Simulation summary

## trigonal NiGa2Sb3 (P3m1)
PET-MAD, harmonic, on a structure that the potential relaxed and DFT didn't results
frequency of the softest zone-centre optic mode with a machine-learning interatomic potential (negative when imaginary): 6 cm⁻¹
MLIP highest zone-center phonon frequency without the non-analytical correction: 284 cm⁻¹
minimum phonon frequency over cell-doubling q-points with a machine-learned interatomic potential (negative values denote imaginary frequencies): 3 cm⁻¹
imaginary soft-mode frequency from an ML potential (most negative value, 0 if none): 0 cm⁻¹
highest phonon frequency from a machine-learned interatomic potential: 284 cm⁻¹
⟨ω_ph⟩ (ML potential): 142 cm⁻¹

## orthorhombic Ca6Pd5RhF24 (Fmmm)
HSE06 hybrid DFT results
crystallographic density D_x: 4.50 g cm⁻³
energy above the convex hull of competing phases: 17 meV per atom